* orthorhombic YPtGa₄ (Cmcm): r²SCAN bulk modulus 101 GPa
* rhombohedral BiAuTe₂ (R-3m): HSE06 calculated band gap 0.00 eV
* tetragonal Cs₂YbCl₄ (I4/mmm): r2SCAN+rVV10 volume 34.7 Å³/atom
* tetragonal AgIrF₈ (P42₁2): GGA-PBE largest atomic moment 1.14 μB, magnetisation 0.00 T, size of the spin polarisation at Fermi level 0.0 %, lead of parallel spins over the best other order -2 meV per magnetic atom
* trigonal NaZnAlN₂ (P3m1): r2SCANh net magnetic moment 0.00 μB/atom
* orthorhombic AgSH (silver hydrosulfide) (Ama2): HSE06 calculated least direct gap 2.08 eV
* monoclinic LiPbO(OH) (Pc): r2SCAN+rVV10 density 5.92 g/cm³, cohesive energy 3.93 eV/atom
* monoclinic Li₃GdBr₆ (C2): r2SCAN+rVV10 formation energy -1.87 eV/atom
* orthorhombic Ca₃Fe₂O₅Br₂ (Imm2): r2SCAN+U formation energy -2.40 eV/atom
* Rb2KCoF6 (Fm-3m): r²SCAN formation energy -2.77 eV/atom
* tetragonal RbV₂As₂ (I4/mmm): r2SCAN+rVV10 density 4.78 g/cm³, cohesive energy 3.92 eV/atom, states at Fermi level 0.356 per eV per atom
* tetragonal MnCo₂PdN (P4/mmm): r²SCAN net magnetic moment 1.49 μB/atom